Calculated properties

According to HSE06, a H interstitial defect next to F at the O position in alpha-Al2O3 (R-3c) (charge -1, spin 1/2, about C1 symmetry, nucleus: Al with 5 O at 1.85 to 2.13 Å, with the most spin) (remark: this charge is never the stable one; the isotropic part lacks core polarization) has a principal ²⁷Al hyperfine coupling of smallest magnitude of 927 MHz, a ²⁷Al principal hyperfine constant Aii (middle in magnitude) of 929 MHz and a ²⁷Al principal hyperfine constant Aii (largest in magnitude) of 1020 MHz.

According to HSE06, the Al self-interstitial in wurtzite AlN (P6_3mc) (charge 0, spin 1/2, about Cs symmetry, nucleus: Al with 3 N at 1.89 to 1.94 Å and 1 Al at 2.30 Å, with the most spin) (remark: the isotropic part lacks core polarization) has a principal ²⁷Al hyperfine coupling of smallest magnitude of 137 MHz, a ²⁷Al principal hyperfine constant Aii (middle in magnitude) of 144 MHz and a ²⁷Al principal hyperfine constant Aii (largest in magnitude) of 185 MHz.